First-principles data

compound, symmetry, case, theory, remark, electron affinity [eV], experiment
Ga6Te2SeS3, -, sheet, GGA-PBEsol, -, 4.09, -
Ta2O5, Cmmm, "(010) surface, 19.7 Å film", AM05, -, 4.50, Ta2O5 (phase not stated): electron affinity = 3.3 eV
SrZn₂AsSb, P3m1, "(11-20) surface plane, 4.3 Å slab", GGA-PBEsol, -, 2.85, -
diamond-cubic germanium, -, "(111) surface plane, 13.3 Å slab, dangling bonds saturated with H", GGA-PBEsol, -, 4.21, -
magnesium cadmium zinc oxide (Mg₂CdZnO₄), P3m1, "(11-20) surface plane, 8.3 Å slab", GGA-PBE, -, 3.97, -
2H-CuGaO2, P63/mmc, "(11-20) surface, 7.4 Å film", PBE+D3(BJ), -, 4.08, -
sodium zinc tin oxide (Na₂ZnSnO₄), C2/m, "(010) surface plane, 6.3 Å slab", GGA-PBEsol, -, 3.78, -
magnesium zinc sulfide (MgZn₄S₅), I-4, "(100) surface plane, 17.1 Å slab", PBEsol+D3, -, 4.23, -
alpha-cristobalite SiO2, P41212, "(001) surface, 8.9 Å film", HSE, -, 4.14, SiO2 (phase not stated): electron affinity = 0.9 eV
magnesium cadmium chloride (MgCdCl₄), C2/m, "2D sheet, 1 layer thick", PBE+D3(BJ), -, 3.70, -
Al₄TeSeS₂, -, 2D sheet, HSE06@PBE, doubtful, 3.71, -
Pb₂SSe, P3m1, "(11-20) surface plane, 10.1 Å slab", HSE06@PBE, -, 2.77, -
CdI2-type hafnium diselenide, -, "2D sheet, 2 layers thick", r²SCAN, -, 5.03, -
Hg₃SSeTe, P3m1, "(11-20) surface plane, 8.9 Å slab", GGA-PBEsol, -, 4.48, -
Ga₄Te₂SeS, -, 2D sheet, revPBE+D3, doubtful, 3.39, -
In₂AsSb, P3m1, "(11-20) surface plane, 6.8 Å slab", revPBE+D3(BJ), -, 4.11, -
In2GaSb3, Imm2, "(100) surface, 6.8 Å film", GGA-PBEsol, -, 4.53, -
gallium aluminum nitride (Ga₂AlN₃), P3m1, "(11-20) surface plane, 7.9 Å slab", GGA-PBEsol, -, 3.94, -
cesium gold copper oxide (Cs₂AuCuO₂), C2/m, "(010) surface plane, 11.6 Å slab", PBEsol+U, -, 1.00, -
magnesium tin oxide (MgSnO₂), P2₁/m, "(010) surface plane, 5.3 Å slab", GGA-PBEsol, -, 3.06, -
baddeleyite titanium dioxide, -, "(001) surface plane, 10.0 Å slab", r²SCAN, -, 4.84, TiO2 (phase not stated): electron affinity = 4 eV
aluminum indium selenide (AlIn₃Se₄), -, 2D sheet, HSE, doubtful, 3.46, -
Mo₂S₃Se, Cm, "2D sheet, 4 layers thick", LDA, doubtful, 5.60, -
CdP2, Pna21, "(010) surface, 8.2 Å film", GGA-PBE, -, 4.14, -
ZnO, F-43m, "(110) surface, 6.5 Å film", GGA-PBE, -, 4.65, ZnO (P63mc): electron affinity = 4.35 eV (approximate)
ZrTiO₄ (zirconium titanate), P2/c, "(001) surface plane, 5.1 Å slab", HSE, -, 2.75, -
ilmenite-type nickel titanate, -, "(0001) surface plane, 18.1 Å slab", r²SCAN, not the ground state, 7.01, -
Sb₂Se₃ (antimony selenide), Pnma, "2D sheet, 1 layer thick", PBE+D3(BJ), -, 4.36, Sb2Se3 (Pnma): electron affinity = 4.15 eV
In5GaSe4S2, Cm, "sheet, 2 layers", PBE+D3(BJ), doubtful, 4.63, -
HfO₂ (hafnium oxide), Pbca, "(001) surface plane, 15.2 Å slab", r²SCAN, -, 3.27, HfO2 (phase not stated): electron affinity = 2.7 eV
GeSiN₂O, Cc, "(010) surface plane, 11.3 Å slab", LDA, -, 4.37, -
zinc-blende SiGe, -, "(110) surface plane, 15.9 Å slab, dangling bonds saturated with H", GGA-PBE, -, 3.55, -